First-principles data

When interstitial O in Bi12NbO20 (I23) is calculated with r2SCAN+rVV10, the O binding energy (one added atom) is 3.63 eV, the volume change on inserting one O atom is 9.6 Å³ and the ΔM_tot of the cell on adding one O atom is 0.00 Bohr magnetons.
We ran r2SCAN+U on interstitial O in NiSb2O4 (P42/mbc) and found that its O binding energy (one added atom) is 0.46 eV, its volume change on inserting one O atom is -3.0 Å³, its ΔM_tot of the cell on adding one O atom is 0.00 Bohr magnetons and its absolute value of the volume change upon addition of a single oxygen atom is 3.0 Å³.
When interstitial O in Ti5Sb6 (P-31c) is calculated with r2SCAN, the O binding energy (one added atom) is 2.40 eV, the volume change on inserting one O atom is 5.0 Å³ and the ΔM_tot of the cell on adding one O atom is 0.00 Bohr magnetons.
When interstitial O in Ti11MoSn6 (P-31m) is calculated with r2SCAN, the O binding energy (one added atom) is 3.73 eV, the volume change on inserting one O atom is 16.7 Å³ and the ΔM_tot of the cell on adding one O atom is 1.76 Bohr magnetons.